First-principles data

Zn6Se4TeS (C222) | r²SCAN | GH 30.67 GPa | Hill Young's modulus EH 79.49 GPa | highest zone-center phonon frequency of the computed cell 293.4 cm^-1 | excess enthalpy over a mechanical mixture of I-4m2 Zn3Se2Te and I-4m2 Zn3Se2S 4.096 meV per atom | Hill-averaged Poisson ratio 0.296 | longitudinal wave speed cL in a polycrystal 4.489 km s⁻¹
Hf5SSe9 (Cm) | r²SCAN+D3(BJ) | average volume per atom 24.8 Å³ per atom
GaLa2Te (001) (Cmcm, #63), film 4.4 angstroms in thickness | GGA-PBEsol | electronic density of states near the Fermi level (within about 0.2 eV) 0.838 states/eV per atom
InNbTi2 (110) (P4/mmm, #123), film 4.7 angstroms in thickness | GGA-PBEsol | E_vac − EF 4.37 eV
PtMnGe (P-6m2, #187) | MACE-MPA-0 (machine-learned potential) | second-order elastic constant C44 35.39 GPa | Hill-averaged Poisson ratio 0.371 | longitudinal wave speed cL in a polycrystal 3.996 km s⁻¹ | transverse acoustic velocity vT in polycrystalline form 1.808 km s⁻¹ | Debye characteristic temperature from elastic data 243.5 K
CoSe (R-3m), sheet, 4 layers | r²SCAN+rVV10 | E_vac − EF 4.51 eV
Ga3In2AlPAs5 (R3, #146) | r²SCAN | formation energy per atom -0.43 eV atom⁻¹
Sr2SiO4 (001) (Fddd, #70), film 16.1 angstroms in thickness | r²SCAN+D4 | calculated E_gap 4.12 eV
Ga3NAsSb (Imm2, #44) | r²SCAN+SOC | electronic density of states near the Fermi level (within about 0.2 eV) 0.176 states/eV per atom
Ca6O5F (010) (C2/m, #12), film 5.1 angstroms in thickness | HISS | E_vac − EF 2.41 eV
AgAuMg2 (P4/mmm, #123), neutral missing silver atom (V_Ag), 32-atom supercell, elemental reference states | r²SCAN | formation energy 0.47 eV
Rh7Ta (Fm-3m, #225), neutral oxygen at an interstitial site (O_i), supercell size: 32 atoms | HSE06 | electronic density of states near the Fermi level (within about 0.4 eV) 0.700 states/eV per atom
Pt2MnSe6 (C2/m, #12), two-dimensional (2D) nanosheet, 2-layer | r²SCAN | net spin moment 0.33 μB per atom
Ge3SiC (010) (Cm, #8), film 7.3 angstroms in thickness | GGA-PBEsol | EA 4.50 eV
CdMgTe2 (110) (Pmc2_1, #26), film 15.8 angstroms in thickness | r²SCAN+D4 | surface formation energy 0.37 J/m2
Ni3Co3Cr2 (Pmmm, #47), iron dopant on a nickel site (Fe_Ni) (next to 6 Co, 4 Cr and 2 Ni), 1-in-12 replacement | r²SCAN+rVV10 (remark: doubtful: it includes the strain energy of another functional's geometry) | substitution energy 0.66 eV
Al4PdIr2La (R-3m, #166) | PET-OMAD-S (machine-learned potential) | second-order elastic constant C44 58.01 GPa | Hill-averaged Poisson ratio 0.282 | longitudinal wave speed cL in a polycrystal 4.681 km s⁻¹ | transverse acoustic velocity vT in polycrystalline form 2.580 km s⁻¹ | Debye characteristic temperature from elastic data 331.5 K
Si (C2/m), (100) surface, 12.0 Å film, hydrogen-capped | LDA | EA 3.82 eV
Ti5Zr3N8 (F222, #22), boron dopant on a nitrogen site (B_N) (site 2 of 5), 1-in-16 replacement | r²SCAN | substitution energy 2.54 eV
In4Rh2IrBa (10-10) (R-3m, #166), film 6.5 angstroms in thickness | LDA | E_vac − EF 3.57 eV
Ni4TiHf2Ge4 (Immm, #71), neutral nickel-on-germanium antisite defect (Ni_Ge) (9-fold site), 33-atom supercell, elemental reference states | SevenNet-l3i5 (machine-learned potential) | formation energy 0.95 eV
WNb3CN3 (P3m1, #156) | r²SCAN | electronic density of states near the Fermi level (within about 0.2 eV) 0.167 states/eV per atom
NiSe (P-3m1, #164) | LDA | electronic density of states near the Fermi level (within about 0.4 eV) 0.848 states/eV per atom
Pt2Ni8Ga (C2/m), (110) surface, 6.9 Å film | r²SCAN | net spin moment 0.53 μB per atom